First-principles data

| Crystal | Case | Theory | Remark | Stable charge across the gap of Si [e] |
|---|---|---|---|---|
| O vacancy near the interface of HfO2/SiO2 on the Si(001) substrate | interface 4 (bottom Si(001) face against a-SiO2), d = 1.3 Å into the SiO2, site bonded to 2 Si atoms | HISS | one site in one model; shallow levels aren't counted | 0.00 |